Computed values

compound; space group; case; method; remark; result
gas-phase ion-pair formation e⁻ + SiH2=NH → SiH2N⁺ (rearranged) + H⁻ + e⁻; -; parent molecule: silanimine; PBE0-D3(BJ)//ωB97X-D3(BJ); not checked against measurements; thermodynamic threshold energy at 0 K 11.16 eV
H abstraction from adsorbed AlH2(N(CH3)2), giving AlH(N(CH3)2)* + H*, on Mo(110); -; -; harmonic transition-state theory on optB88-vdW//rev-vdW-DF2; "the same calculation in rev-vdW-DF2 missed its lab check on barriers; a bond is so stretched that an adsorbate may be little more than its pieces"; log10 of the reverse rate coefficient in s⁻¹ per surface site at 300 °C, for unit coverages of the reacting species 10.5
Ca in place of Pb at the 180° domain wall on (100) in tetragonal PbTiO3; -; with a and b clamped to SrTiO3, charge 0, defect at (0, 0, 0) of the non-polar parent's cell, one defect per 65 Å² of wall, wall moving held flat; r²SCAN+rVV10; not checked against measurements; "E_a for the wall step through the defect, easier direction 0.317 eV; energy barrier for the domain wall to step through the defect in the harder direction 0.345 eV; largest overall uphill energy for the domain wall to get past the defect, easier of the two directions 0.349 eV; overall energy barrier for the domain wall to pass the defect, harder direction 0.349 eV; E_b of the pristine domain wall (same wall area) 0.317 eV"
gas-phase dissociative ionization e⁻ + Ru(MeCp)H → Ru(MeCp)⁺ + H + 2 e⁻; -; -; B2GP-PLYP-D3(BJ)//ωB97X-D3(BJ); not checked against measurements; thermodynamic threshold energy at 0 K 8.62 eV
Pca2₁ Hf0.5Zr0.5O2 with 6.25% Sr on cation sites, compensated by vacancies on 3.12% of O sites; -; (001) film at 0% biaxial strain, one quasi-random Hf15Zr15Sr2O62 cell; r²SCAN+rVV10; -; "average Bader charge per Sr atom 1.60 e; average Bader charge per Hf atom 2.72 e; average Bader charge per Zr atom 2.68 e; average Bader charge per O atom -1.36 e"
exit-channel complex of the gas-phase InCl3 + AlH3 → InHCl2 + AlH2Cl ligand exchange; -; singlet; ωB97X-D3(BJ); -; "entropy change from the isolated reactants at 298 K and 1 bar -134.3 J/(mol K); indium–aluminum interatomic distance for the additional bond joining the reactants 2.95 angstrom; bond order (Mayer) of the additional In···Al bonding interaction between the reactants 0.20; indium–hydrogen interatomic distance for the additional bond joining the reactants 1.87 angstrom; bond order (Mayer) of the additional In···H bonding interaction between the reactants 0.45; chlorine–aluminum interatomic distance for the additional bond joining the reactants 2.24 angstrom"
W; Im-3m; P on W's site at the top of the slip by 1/2[11-1] on (112); r²SCAN; -; "Bader charge on P at the site closest to the fault plane -1.05 e; d_min(P–X) at the site nearest the fault plane, X = any neighboring atom 2.534 angstrom; Bader charge on P in the bulk-like region far from the fault -0.93 e; shortest bond length of P in the bulk-like region away from the fault 2.728 angstrom; defect relaxation volume away from the fault, in the bulk-like region -3.9 Å3"
an isolated pair of neutral Sn and Hf atoms; -; lowest electronic state found, spin-unrestricted; scalar-relativistic r²SCAN; -; "⟨S²⟩ value at R = 1.5 Å 2.02; ⟨S²⟩ value at R = 1.6 Å 0.71; ⟨S²⟩ value at R = 1.8 Å 0.32; ⟨S²⟩ value at R = 2 Å 0.00; ⟨S²⟩ value at R = 2.2 Å 0.00; ⟨S²⟩ value at R = 2.4 Å 0.00"